Simulation summary

Crystal; System; Theory; Remark; Log10 of the uptake rate on Cu(111) over that on SiOCH (150 °C); Log10 of the uptake rate on Cu(111) over that on SiOCH (250 °C); Log10 of the uptake rate on Cu(111) over that on SiOCH (350 °C)
adsorbate-free Cu(111) against model SiOCH (methylated a-SiO₂, 2.8 Si-bound CH₃ and 1.4 OH per square nanometre); initial uptake of bis(2,4-dimethylpentadienyl)ruthenium with no inhibitor, precursor at 10 Pa; transition-state theory on rev-vdW-DF2//r2SCAN+rVV10 (no better than guessing on published processes); "this method missed its lab check on sticking probabilities; first steps on ideal surfaces, not a film's selectivity; one patch of a glass that a learned potential made; the slab may have a lower form; this approach missed its lab check on selectivity; uptake on Cu(111) may be too high; uptake on SiOCH may be too low"; 3.0; 2.4; 2.0